DFT results

Calculations on magnesium atoms randomly occupying aluminum lattice sites in Al1 Ir1 (space group Pm3̄m, No. 221) (25.0 per 100 lattice sites, or 50% of the Al sites) with PBEsol yield a typical Al–Al NN distance of 3.04 Å, a typical distance d(Al–Mg) to the closest Mg atom of 3.01 Å, a typical distance d(Al–Ir) to the closest Ir atom of 2.56 Å, a typical Mg–Mg NN distance of 2.99 Å, a typical distance d(Mg–Ir) to the closest Ir atom of 2.62 Å and a typical Ir–Ir NN distance of 2.94 Å.